{"compound": "a-InGaZnO (In:Ga:Zn = 1:3:2)", "system": "O atom (bonded to 1 In, 1 Ga and 2 Zn; 3.02 Å from the defect) at interstitial H (charge +1; as a hydroxyl; nearest metals Ga at 2.4 Å, Ga at 2.5 Å, Ga at 2.5 Å, Zn at 2.6 Å and In at 3.1 Å)", "method": "DFT-r2SCAN", "remark": "not checked against measurements; a learned potential made the glass; without the cell's charged background, about 0.2 eV higher per unit of positive charge; with the core hole its sign may differ", "O 1s binding energy shift without final-state effects, relative to the O average in the defect-free film [eV]": 0.55, "initial-state O 1s core-level binding energy shift relative to the same atom in the defect-free structure [eV]": 0.21}
{"compound": "a-InGaZnO (In:Ga:Zn = 2:1:3)", "system": "O atom (bonded to 2 In and 2 Zn; 3.98 Å from the defect) at an O vacancy (charge +2; the missing O was bonded to 2 In and 2 Zn; nearest metals Zn at 1.8 Å, In at 2.6 Å, Zn at 2.6 Å, In at 2.7 Å and In at 3.4 Å)", "method": "DFT-r2SCAN", "remark": "not checked against measurements; a learned potential made the glass; includes a lasting rearrangement of the glass; without the cell's charged background, about 0.2 eV higher per unit of positive charge; with the core hole its sign may differ", "O 1s binding energy shift without final-state effects, relative to the O average in the defect-free film [eV]": 0.50, "initial-state O 1s core-level binding energy shift relative to the same atom in the defect-free structure [eV]": -0.26}
{"compound": "a-InGaZnO (In:Ga:Zn = 3:1:2)", "system": "O atom (bonded to 2 In, 1 Ga and 1 Zn; 3.78 Å from the defect) at interstitial H (charge -1; as H on metal; nearest metals Zn at 1.7 Å, In at 1.9 Å, In at 2.2 Å, In at 2.8 Å and In at 3.2 Å)", "method": "DFT-r2SCAN", "remark": "not checked against measurements; a learned potential made the glass; usually not the lowest form at this charge; without the cell's charged background, about 0.2 eV higher per unit of positive charge; with the core hole its sign may differ", "O 1s binding energy shift without final-state effects, relative to the O average in the defect-free film [eV]": -0.37, "initial-state O 1s core-level binding energy shift relative to the same atom in the defect-free structure [eV]": -0.19}
{"compound": "non-crystalline In2O3", "system": "O atom (bonded to 4 In; to 3 In without the defect; 2.72 Å from the defect) at an O vacancy with one H 3.3 Å away (charge -1; as H on metal; the missing O was bonded to 3 In; the metals nearest to the vacant site are In at 1.4 Å, In at 1.9 Å, In at 2.3 Å, In at 3.1 Å and In at 3.8 Å)", "method": "DFT-r2SCAN", "remark": "not checked against measurements; a learned potential made the glass; metals trap two of the electrons, and in HSE06 such forms are almost never as stable as charge +1; without the cell's charged background, about 0.2 eV higher per unit of positive charge; with the core hole its sign may differ", "O 1s binding energy shift without final-state effects, relative to the O average in the defect-free film [eV]": -0.27, "initial-state O 1s core-level binding energy shift relative to the same atom in the defect-free structure [eV]": 0.15}
{"compound": "amorphous indium zinc oxide with an atomic In:Zn ratio of 1:3", "system": "O atom (bonded to 2 In and 2 Zn; 2.65 Å from the defect) at an O vacancy with one H 2.1 Å away (charge -1; as H on metal; the missing O was bonded to 2 In and 2 Zn; the metals nearest to the vacant site are Zn at 1.7 Å, In at 2.0 Å, Zn at 2.3 Å, In at 2.6 Å and Zn at 2.6 Å)", "method": "DFT-r2SCAN", "remark": "not checked against measurements; a learned potential made the glass; it may ionize in a larger cell; metals trap two of the electrons, and in HSE06 such forms are almost never as stable as charge +1; without the cell's charged background, about 0.2 eV higher per unit of positive charge; with the core hole its sign may differ", "O 1s binding energy shift without final-state effects, relative to the O average in the defect-free film [eV]": -0.11, "initial-state O 1s core-level binding energy shift relative to the same atom in the defect-free structure [eV]": -0.19}
{"compound": "amorphous Ga-Zn oxide (Ga:Zn = 1:1)", "system": "O atom (bonded to 3 Ga and 1 Zn; 2.87 Å from the defect) at interstitial H (charge +1; as a hydroxyl; nearest metals Zn at 2.2 Å, Zn at 2.5 Å, Ga at 2.7 Å, Zn at 2.7 Å and Ga at 2.8 Å)", "method": "DFT-r2SCAN", "remark": "not checked against measurements; a learned potential made the glass; includes a lasting rearrangement of the glass; without the cell's charged background, about 0.2 eV higher per unit of positive charge; with the core hole its sign may differ", "O 1s binding energy shift without final-state effects, relative to the O average in the defect-free film [eV]": 1.15, "initial-state O 1s core-level binding energy shift relative to the same atom in the defect-free structure [eV]": -0.10}
{"compound": "amorphous indium gallium oxide with an atomic In:Ga ratio of 1:5", "system": "O atom (bonded to 1 In and 2 Ga; 3.25 Å from the defect) at interstitial H (charge -1; as H on metal; nearest metals Ga at 1.5 Å, In at 2.3 Å, Ga at 2.3 Å, Ga at 3.5 Å and Ga at 3.5 Å)", "method": "DFT-r2SCAN", "remark": "not checked against measurements; a learned potential made the glass; usually not the lowest form at this charge; includes a lasting rearrangement of the glass; without the cell's charged background, about 0.2 eV higher per unit of positive charge; with the core hole its sign may differ", "O 1s binding energy shift without final-state effects, relative to the O average in the defect-free film [eV]": -0.23, "initial-state O 1s core-level binding energy shift relative to the same atom in the defect-free structure [eV]": -0.05}
{"compound": "amorphous In-Ga oxide (In:Ga = 1:2)", "system": "O atom (bonded to 3 In and 1 Ga; 3.81 Å from the defect) at an O vacancy (charge 0; the missing O was bonded to 3 Ga; nearest metals Ga at 1.5 Å, Ga at 1.5 Å, Ga at 2.4 Å, Ga at 3.0 Å and Ga at 3.0 Å)", "method": "DFT-r2SCAN", "remark": "not checked against measurements; a learned potential made the glass; with the core hole its sign may differ", "O 1s binding energy shift without final-state effects, relative to the O average in the defect-free film [eV]": -0.04, "initial-state O 1s core-level binding energy shift relative to the same atom in the defect-free structure [eV]": -0.08}
{"compound": "a-InGaZnO (In:Ga:Zn = 1:2:1)", "system": "O atom (bonded to 1 In and 2 Ga; 3.03 Å from the defect) at interstitial H (charge -1; as H on metal; nearest metals Ga at 1.6 Å, Ga at 2.7 Å, Zn at 2.7 Å, Zn at 3.0 Å and Zn at 3.3 Å)", "method": "DFT-r2SCAN", "remark": "not checked against measurements; a learned potential made the glass; usually not the lowest form at this charge; without the cell's charged background, about 0.2 eV higher per unit of positive charge; with the core hole its sign may differ", "O 1s binding energy shift without final-state effects, relative to the O average in the defect-free film [eV]": -0.27, "initial-state O 1s core-level binding energy shift relative to the same atom in the defect-free structure [eV]": -0.11}
{"compound": "amorphous gallium zinc oxide with an atomic Ga:Zn ratio of 2:1", "system": "O atom (bonded to 2 Ga and 1 Zn; 3.62 Å from the defect) at an O vacancy (charge 0; the missing O was bonded to 2 Ga and 1 Zn; nearest metals Ga at 1.5 Å, Ga at 1.6 Å, Zn at 2.4 Å, Zn at 3.1 Å and Ga at 3.2 Å)", "method": "DFT-r2SCAN", "remark": "not checked against measurements; a learned potential made the glass; with the core hole its sign may differ", "O 1s binding energy shift without final-state effects, relative to the O average in the defect-free film [eV]": 0.02, "initial-state O 1s core-level binding energy shift relative to the same atom in the defect-free structure [eV]": -0.10}
{"compound": "a-InGaZnO (In:Ga:Zn = 2:3:1)", "system": "O atom (bonded to 2 In, 1 Ga and 1 Zn; 2.98 Å from the defect) at an O vacancy holding one H (charge -1; as H on metal; the missing O was bonded to 2 In, 1 Ga and 1 Zn; nearest metals In at 2.1 Å, Zn at 2.1 Å, Ga at 2.3 Å, In at 2.9 Å and Ga at 3.4 Å)", "method": "DFT-r2SCAN", "remark": "not checked against measurements; a learned potential made the glass; it may ionize in a larger cell; metals trap two of the electrons, and in HSE06 such forms are almost never as stable as charge +1; without the cell's charged background, about 0.2 eV higher per unit of positive charge; with the core hole its sign may differ", "O 1s binding energy shift without final-state effects, relative to the O average in the defect-free film [eV]": -0.09, "initial-state O 1s core-level binding energy shift relative to the same atom in the defect-free structure [eV]": -0.28}
{"compound": "amorphous In-Zn oxide (In:Zn = 2:1)", "system": "O atom (bonded to 1 In and 2 Zn; 3.16 Å from the defect) at an O vacancy holding one H (charge +1; as H on metal; the missing O was bonded to 3 In and 1 Zn; nearest metals In at 2.0 Å, Zn at 2.2 Å, In at 2.2 Å, In at 2.7 Å and Zn at 3.3 Å)", "method": "DFT-r2SCAN", "remark": "not checked against measurements; a learned potential made the glass; without the cell's charged background, about 0.2 eV higher per unit of positive charge; with the core hole its sign may differ", "O 1s binding energy shift without final-state effects, relative to the O average in the defect-free film [eV]": -0.16, "initial-state O 1s core-level binding energy shift relative to the same atom in the defect-free structure [eV]": 0.09}
{"compound": "amorphous indium zinc oxide with an atomic In:Zn ratio of 1:5", "system": "O atom (bonded to 2 In and 1 Zn; 3.88 Å from the defect) at interstitial H (charge -1; as H on metal; nearest metals Zn at 1.7 Å, Zn at 1.7 Å, Zn at 2.9 Å, Zn at 3.1 Å and Zn at 3.2 Å)", "method": "DFT-r2SCAN", "remark": "not checked against measurements; a learned potential made the glass; usually not the lowest form at this charge; without the cell's charged background, about 0.2 eV higher per unit of positive charge; with the core hole its sign may differ", "O 1s binding energy shift without final-state effects, relative to the O average in the defect-free film [eV]": -0.36, "initial-state O 1s core-level binding energy shift relative to the same atom in the defect-free structure [eV]": -0.08}
{"compound": "amorphous In-Ga-Zn oxide (In:Ga:Zn = 2:1:2)", "system": "O atom (bonded to 2 Ga and 1 Zn; 2.69 Å from the defect) at an O vacancy holding two H (charge 0; as two H on metals; the missing O was bonded to 1 In, 1 Ga and 1 Zn; nearest metals Ga at 1.7 Å, Zn at 2.1 Å, In at 2.2 Å, Zn at 3.4 Å and Ga at 3.5 Å)", "method": "DFT-r2SCAN", "remark": "not checked against measurements; a learned potential made the glass; with the core hole its sign may differ", "O 1s binding energy shift without final-state effects, relative to the O average in the defect-free film [eV]": 0.56, "initial-state O 1s core-level binding energy shift relative to the same atom in the defect-free structure [eV]": 0.16}
{"compound": "a-InGaZnO (In:Ga:Zn = 1:4:1)", "system": "O atom (bonded to 1 In, 1 Ga and 1 Zn; 3.26 Å from the defect) at an O vacancy holding one H (charge -1; as H on metal; the missing O was bonded to 1 In, 2 Ga and 1 Zn; nearest metals Zn at 2.1 Å, In at 2.2 Å, Ga at 2.2 Å, Ga at 2.8 Å and Zn at 3.1 Å)", "method": "DFT-r2SCAN", "remark": "not checked against measurements; a learned potential made the glass; it may ionize in a larger cell; metals trap two of the electrons, and in HSE06 such forms are almost never as stable as charge +1; without the cell's charged background, about 0.2 eV higher per unit of positive charge; with the core hole its sign may differ", "O 1s binding energy shift without final-state effects, relative to the O average in the defect-free film [eV]": -0.40, "initial-state O 1s core-level binding energy shift relative to the same atom in the defect-free structure [eV]": 0.13}
{"compound": "amorphous indium zinc oxide with an atomic In:Zn ratio of 1:1", "system": "O atom (bonded to 3 In; 2.88 Å from the defect) at an O vacancy holding one H (charge +1; as H on metal; the missing O was bonded to 1 In and 3 Zn; nearest metals Zn at 2.0 Å, In at 2.2 Å, Zn at 2.3 Å, In at 3.0 Å and Zn at 3.1 Å)", "method": "DFT-r2SCAN", "remark": "not checked against measurements; a learned potential made the glass; includes a lasting rearrangement of the glass; without the cell's charged background, about 0.2 eV higher per unit of positive charge; with the core hole its sign may differ", "O 1s binding energy shift without final-state effects, relative to the O average in the defect-free film [eV]": -0.36, "initial-state O 1s core-level binding energy shift relative to the same atom in the defect-free structure [eV]": 0.10}
{"compound": "amorphous indium zinc oxide with an atomic In:Zn ratio of 1:2", "system": "O atom (bonded to 2 In and 2 Zn; 3.36 Å from the defect) at interstitial H (charge -1; as a hydroxyl; nearest metals Zn at 2.5 Å, In at 2.8 Å, Zn at 2.9 Å, Zn at 3.1 Å and In at 3.1 Å)", "method": "DFT-r2SCAN", "remark": "not checked against measurements; a learned potential made the glass; it may ionize in a larger cell; metals trap two of the electrons, and in HSE06 such forms are almost never as stable as charge +1; without the cell's charged background, about 0.2 eV higher per unit of positive charge; with the core hole its sign may differ", "O 1s binding energy shift without final-state effects, relative to the O average in the defect-free film [eV]": -0.38, "initial-state O 1s core-level binding energy shift relative to the same atom in the defect-free structure [eV]": 0.14}
{"compound": "a-InGaZnO (In:Ga:Zn = 4:1:1)", "system": "O atom (bonded to 1 In, 1 Ga and 2 Zn; 3.35 Å from the defect) at interstitial H (charge -1; as H on metal; nearest metals Zn at 1.8 Å, In at 1.8 Å, Zn at 3.2 Å, Ga at 3.4 Å and Ga at 3.7 Å)", "method": "DFT-r2SCAN", "remark": "not checked against measurements; a learned potential made the glass; usually not the lowest form at this charge; includes a lasting rearrangement of the glass; without the cell's charged background, about 0.2 eV higher per unit of positive charge; with the core hole its sign may differ", "O 1s binding energy shift without final-state effects, relative to the O average in the defect-free film [eV]": -0.14, "initial-state O 1s core-level binding energy shift relative to the same atom in the defect-free structure [eV]": -0.06}
{"compound": "amorphous gallium zinc oxide with an atomic Ga:Zn ratio of 1:2", "system": "O atom (of a hydroxyl; neighbours Zn at 2.06 Å (which has 4 O), Zn at 2.08 Å (4 O), Zn at 2.08 Å (4 O); H at 0.968 Å; 0.97 Å from the defect) at interstitial H (charge -1; as a hydroxyl; nearest metals Zn at 2.4 Å, Zn at 2.6 Å, Zn at 2.6 Å, Zn at 2.6 Å and Zn at 2.7 Å)", "method": "DFT-r2SCAN", "remark": "not checked against measurements; a learned potential made the glass; metals trap two of the electrons, and in HSE06 such forms are almost never as stable as charge +1; includes a lasting rearrangement of the glass; without the cell's charged background, about 0.2 eV higher per unit of positive charge; with the core hole its sign may differ", "O 1s binding energy shift without final-state effects, relative to the O average in the defect-free film [eV]": 0.52, "initial-state O 1s core-level binding energy shift relative to the same atom in the defect-free structure [eV]": 0.26}
{"compound": "amorphous indium gallium oxide with an atomic In:Ga ratio of 3:1", "system": "O atom (bonded to 2 In and 1 Ga; 2.66 Å from the defect) at interstitial H (charge +1; as a hydroxyl; nearest metals Ga at 2.2 Å, In at 2.6 Å, In at 2.6 Å, In at 2.7 Å and In at 2.7 Å)", "method": "DFT-r2SCAN", "remark": "not checked against measurements; a learned potential made the glass; without the cell's charged background, about 0.2 eV higher per unit of positive charge; with the core hole its sign may differ", "O 1s binding energy shift without final-state effects, relative to the O average in the defect-free film [eV]": -0.38, "initial-state O 1s core-level binding energy shift relative to the same atom in the defect-free structure [eV]": 0.14}
{"compound": "amorphous gallium zinc oxide with an atomic Ga:Zn ratio of 5:1", "system": "O atom (bonded to 3 Ga; 2.77 Å from the defect) at interstitial H (charge -1; as a hydroxyl; nearest metals Ga at 2.4 Å, Ga at 2.5 Å, Ga at 2.9 Å, Ga at 3.0 Å and Ga at 3.2 Å)", "method": "DFT-r2SCAN", "remark": "not checked against measurements; a learned potential made the glass; metals trap two of the electrons; includes a lasting rearrangement of the glass; without the cell's charged background, about 0.2 eV higher per unit of positive charge; with the core hole its sign may differ", "O 1s binding energy shift without final-state effects, relative to the O average in the defect-free film [eV]": 0.26, "initial-state O 1s core-level binding energy shift relative to the same atom in the defect-free structure [eV]": -0.42}
{"compound": "a-InGaZnO (In:Ga:Zn = 10:1:1)", "system": "O atom (of a hydroxyl; neighbours In at 2.16 Å (which has 5 O), In at 2.29 Å (6 O), In at 2.46 Å (6 O); H at 0.972 Å; 0.97 Å from the defect) at interstitial H (charge +1; as a hydroxyl; nearest metals In at 2.7 Å, In at 2.7 Å, In at 2.7 Å, In at 3.2 Å and In at 3.2 Å)", "method": "DFT-r2SCAN", "remark": "not checked against measurements; a learned potential made the glass; the structure isn't a minimum in HSE06; without the cell's charged background, about 0.2 eV higher per unit of positive charge; with the core hole its sign may differ", "O 1s binding energy shift without final-state effects, relative to the O average in the defect-free film [eV]": 0.80, "initial-state O 1s core-level binding energy shift relative to the same atom in the defect-free structure [eV]": 1.72}
{"compound": "amorphous gallium zinc oxide with an atomic Ga:Zn ratio of 1:5", "system": "O atom (bonded to 3 Zn; 3.62 Å from the defect) at an O vacancy (charge 0; the missing O was bonded to 4 Zn; nearest metals Zn at 1.5 Å, Zn at 1.7 Å, Zn at 2.4 Å, Zn at 2.9 Å and Zn at 3.0 Å)", "method": "DFT-r2SCAN", "remark": "not checked against measurements; a learned potential made the glass; includes a lasting rearrangement of the glass; with the core hole its sign may differ", "O 1s binding energy shift without final-state effects, relative to the O average in the defect-free film [eV]": -0.22, "initial-state O 1s core-level binding energy shift relative to the same atom in the defect-free structure [eV]": 0.08}
{"compound": "amorphous In-Zn oxide (In:Zn = 5:1)", "system": "O atom (of a hydroxyl; neighbours Zn at 2.01 Å (which has 4 O), In at 2.17 Å (5 O); H at 0.968 Å; 0.97 Å from the defect) at interstitial H (charge +1; as a hydroxyl; nearest metals Zn at 2.4 Å, In at 2.7 Å, In at 2.8 Å, In at 3.0 Å and In at 3.5 Å)", "method": "DFT-r2SCAN", "remark": "not checked against measurements; a learned potential made the glass; without the cell's charged background, about 0.2 eV higher per unit of positive charge; with the core hole its sign may differ", "O 1s binding energy shift without final-state effects, relative to the O average in the defect-free film [eV]": 0.38, "initial-state O 1s core-level binding energy shift relative to the same atom in the defect-free structure [eV]": 1.06}